{"formula": "ScNiO2", "sg": "R-3m, #166", "xc": "r²SCAN+U", "bulk modulus [GPa]": 148}
{"formula": "NiO2", "sg": "P42/mnm", "case": "(210) surface", "xc": "DFT-r2SCAN", "surface energy per unit area [J m⁻²]": 1.45}